According to r2SCAN+rVV10 with HSE06 band edges, the orthorhombic HfTe5(010)/M'-GdTaO4(010) interface (remark: this method failed a lab check: a barrier's change between two metals on one substrate; 4f levels left out) has a Schottky barrier height for electrons of 2.07 eV and a Schottky barrier height for holes of 3.53 eV.
At the r2SCAN level, Zr6FeAl2 on β-Ga2O3(100) shows an interfacial energy of -3.28 J/m2.
According to r2SCAN, the V3Ir–GaP(001) interface has an interfacial energy of 0.91 J/m2.
According to r2SCAN+rVV10 with HSE06 band edges, the CsCl-type YbPd(110)/cubic Cu3TaSe4(110) interface (remark: this method failed a lab check: a barrier's change between two metals on one substrate) has a Schottky barrier height for electrons of 0.48 eV and a Schottky barrier height for holes of 1.91 eV.
According to r2SCAN, the Mo–CdZnTe2(110) interface has an interfacial energy of 1.46 J/m2.
At the r2SCAN level, the Zr–c-BN(110) interface shows an interfacial energy of 0.74 J/m2.
According to r2SCAN, the interface between a-SiO0.8N0.8 and In2AsP (remark: a learned potential made the glass; this method failed its lab check) has a density ρ of the insulating film of 2.489 g/cm^3 and an ε∞ of the gate dielectric of 2.884.
According to r2SCAN+rVV10 with HSE06 band edges, P-AuBr(001) covered by tetragonal AlInAs2(001) [zincblende (100)] has a valence band lineup (AlInAs2 measured from AuBr) of 1.39 eV and a conduction band lineup (AlInAs2 measured from AuBr) of 0.28 eV.